Calculated properties

With RPBE on r²SCAN geometries, we obtain for Au migration by the vacancy mechanism in NbSi2 in P6222 (on Nb's site, paired with a vacancy of Nb) (remark: not checked against measurements; an upper bound; activation energies built on it missed their lab check) an Em along [001] of 4.82 eV, an upper limit on the migration energy for diffusion in all three dimensions of 5.16 eV and a highest saddle-point energy for solute jumps, relative to the most stable solute–vacancy pair of 1.06 eV.

With HSE06 hybrid DFT, we obtain for S_i migration in wurtzite ZnO (path: the lowest for long-range travel within one plane, charge +2) (remark: not checked against measurements) a migration energy of 1.34 eV.

With PBEsol on r²SCAN geometries, we obtain for Fe diffusing by the vacancy mechanism in cubic W in Pm-3n, #223 (replacing tungsten, with a tungsten-site vacancy as its partner) (remark: not checked against measurements) a migration energy for three-dimensional diffusion of 2.83 eV, a highest saddle-point energy for solute jumps, relative to the most stable solute–vacancy pair of 2.48 eV and a vacancy–solute binding energy, positive for attraction of 0.02 eV.

With RPBE, we obtain for diffusion of the pair of substitutional Al and a vacancy on Si sites in bulk C11b MoSi2 (remark: not checked against measurements) an Em of 0.56 eV.

With PBEsol on r²SCAN geometries, we obtain for Zr migration by the vacancy mechanism in TiB2 in P6/mmm (on Ti's site, paired with a vacancy of Ti) (remark: not checked against measurements; activation energies built on it missed their lab check) an activation energy for migration within the (001) plane of 6.46 eV, an upper limit on the migration energy for diffusion in all three dimensions of 11.01 eV and a highest saddle-point energy for solute jumps, relative to the most stable solute–vacancy pair of 6.46 eV.

Calculations on Y migration by the vacancy mechanism in Mo in Im-3m (on Mo's site, paired with a vacancy of Mo) with PBEsol on r²SCAN geometries (remark: not checked against measurements) yield a migration energy for three-dimensional diffusion of 1.58 eV, a highest saddle-point energy for solute jumps, relative to the most stable solute–vacancy pair of 0.31 eV and a vacancy–solute binding energy, positive for attraction of 0.55 eV.

Calculations on Pd diffusing by the vacancy mechanism in trigonal Ta2C in P-3m1, #164 (replacing tantalum, with a tantalum-site vacancy as its partner) with r2SCAN meta-GGA (remark: not checked against measurements; activation energies built on it missed their lab check) yield an activation energy for migration within the (001) plane of 3.43 eV, an upper limit on the migration energy for diffusion in all three dimensions of 4.94 eV and a highest saddle-point energy for solute jumps, relative to the most stable solute–vacancy pair of 2.54 eV.

Calculations on Co migration by the vacancy mechanism in ScAl in Pm-3m (on Sc's site, paired with a vacancy of Sc) with r2SCAN meta-GGA (remark: not checked against measurements; the whole cell distorts, so it may depend on the cell's size; activation energies built on it missed their lab check) yield a migration energy for three-dimensional diffusion of 1.43 eV and a highest saddle-point energy for solute jumps, relative to the most stable solute–vacancy pair of 1.43 eV.